Simulation summary

r²SCAN+rVV10 gives the orthorhombic Cs2BaIr (041) surface [Cmcm] a specific surface energy of 0.2 J m⁻².
r²SCAN gives the monoclinic AuSi2P3 (11-1) surface [Cc] a specific surface energy of 0.7 J m⁻².
r²SCAN gives the rhombohedral LiScS2 (0001) surface [R-3m] a specific surface energy of 0.5 J m⁻².
r²SCAN predicts that the tetragonal MnFeCo4GaSi (113) surface [P4/mmm] has a specific surface energy of 2.5 J m⁻².
PBEsol predicts that the tetragonal Ti2Pt2AlSb (111) surface [I-42d] (remark: may be polar) has a specific surface energy of 1.9 J m⁻².
r²SCAN gives the (013) surface of Gd2Fe3Ni7 [C2/m] a specific surface energy of 2.0 J m⁻².
r²SCAN+rVV10 gives the orthorhombic PaTe5 (010) surface [Cmcm] a specific surface energy of 0.1 J m⁻².
r²SCAN predicts that the monoclinic Ra2SiO4 (20-1) surface [C2/m] has a specific surface energy of 0.5 J m⁻².
r²SCAN gives the rhombohedral Bi6IrO12 (3-1-21) surface [R-3] (remark: perhaps lowered by a distortion) a specific surface energy of 0.4 J m⁻².
r²SCAN+rVV10 gives the rhombohedral HfAs2S2 (0001) surface [R-3m] a specific surface energy of 0.1 J m⁻².
r²SCAN gives the tetragonal CaPd4As2 (201) surface [P4_2/mnm] a specific surface energy of 1.1 J m⁻².
r²SCAN gives the orthorhombic CaMg2WN4 (010) surface [Pmn2_1] a specific surface energy of 1.1 J m⁻².
r²SCAN gives the tetragonal OsIr3Al4 (100) surface [P4/mmm] a specific surface energy of 3.1 J m⁻².
r²SCAN gives the hexagonal Mn2Os3C (10-12) surface [P-6m2] a specific surface energy of 3.1 J m⁻².
r²SCAN predicts that the (001) surface of MnGeP2 [I-42d] (remark: may be polar) has a specific surface energy of 1.2 J m⁻².
PBEsol gives the (10-10) surface of C40 NbSi2 [P6222] a specific surface energy of 2.5 J m⁻².
r²SCAN+rVV10 gives the (013) surface of Cs2Au3 [Immm] a specific surface energy of 0.5 J m⁻².
r²SCAN+rVV10 predicts that the (0001) surface of Tl2Sb3AsO12 [P312] (remark: perhaps lowered by a distortion) has a specific surface energy of 0.2 J m⁻².
r²SCAN predicts that the rhombohedral SnBi4As3 (10-11) surface [R3m] has a specific surface energy of 0.2 J m⁻².
r²SCAN predicts that the cubic Lu2Sc2C3 (100) surface [I2_13] has a specific surface energy of 1.8 J m⁻².
r²SCAN+rVV10 predicts that the (001) surface of TaWSi4 [P4/mmm] has a specific surface energy of 2.7 J m⁻².
r²SCAN predicts that the cubic NbTc2Ge (100) surface [Fm-3m] has a specific surface energy of 2.5 J m⁻².
r²SCAN gives the monoclinic Hg2Ga4GeSiP8 (011) surface [Pm] a specific surface energy of 0.6 J m⁻².
r²SCAN gives the tetragonal Cu2Be7SnTe10 (110) surface [P-42_1m] (remark: may be polar) a specific surface energy of 0.4 J m⁻².
r²SCAN+rVV10 predicts that the orthorhombic Al6Sb4Te3 (172) surface [Imm2] has a specific surface energy of 0.7 J m⁻².
r²SCAN+U predicts that the (111) surface of K5CuO2(O2) [Cccm] (remark: perhaps lowered by a distortion) has a specific surface energy of 0.4 J m⁻².
r²SCAN gives the orthorhombic NaBaBr3 (130) surface [Cmcm] a specific surface energy of 0.2 J m⁻².
r²SCAN+rVV10 gives the (001) surface of CsDySb2Se5 [Pnma] a specific surface energy of 0.3 J m⁻².
r²SCAN+rVV10 predicts that the monoclinic TiNb2 (201) surface [P2_1/m] has a specific surface energy of 2.4 J m⁻².
r²SCAN gives the cubic Mg4P6ON12 (111) surface [I-43m] (remark: may be polar) a specific surface energy of 2.4 J m⁻².
r²SCAN gives the cubic NiIr3 (111) surface [Pm-3m] a specific surface energy of 2.2 J m⁻².
r²SCAN predicts that the monoclinic lanthanum strontium aluminate (11-1) surface [P2_1/c] has a specific surface energy of 1.1 J m⁻².